According to SOGGA, a neutral Nb monovacancy in TiNbGe (P$\bar{6}$2m) (27-atom cell) has a D(E) averaged from about 0.4 eV below to about 0.4 eV above E$_F$ of 0.647 states/eV per atom.
According to r²SCAN, a substitutional As impurity at the Sn site in NiAs-type PtSn (P6$_3$/mmc) (1 in 24) has a D(E) averaged from about 0.4 eV below to about 0.4 eV above E$_F$ of 0.318 states/eV per atom.
At the TM level, YCd$_7$Se$_8$ (P4/mmm) (far pair) shows a D(E) averaged from about 0.4 eV below to about 0.4 eV above E$_F$ of 0.135 states/eV per atom.
According to LDA, a neutral N monovacancy (next to 1 Al and 3 Ga) in GaAl$_3$N$_3$As (P3m1) (32-atom cell) has a D(E) averaged from about 0.4 eV below to about 0.4 eV above E$_F$ of 0.147 states/eV per atom.
According to SCAN, a substitutional Bi impurity at the Fe site (13-fold site) in epsilon-Fe$_5$Al$_8$ (1 in 10) has a D(E) averaged from about 0.4 eV below to about 0.4 eV above E$_F$ of 0.433 states/eV per atom, a spin polarisation of the electronic states near the Fermi level of -21.02 %, a net spin magnetic moment per cell of 16.4 μB and a maximum atom-resolved spin moment of 2.366 μB.
At the r2SCAN-L level, ordered Zr$_2$Cu$_3$Al$_{0.5}$Ga$_{0.5}$ (Fmm2) shows a D(E) averaged from about 0.4 eV below to about 0.4 eV above E$_F$ of 0.641 states/eV per atom.
At the r2SCAN+rVV10 level, Ti$_2$Mo$_3$Si$_3$ (C2/c) shows a D(E) averaged from about 0.4 eV below to about 0.4 eV above E$_F$ of 0.585 states/eV per atom.
According to HSE06, Sn$_3$Si$_4$C$_3$ (P1) has a D(E) averaged from about 0.4 eV below to about 0.4 eV above E$_F$ of 0.149 states/eV per atom.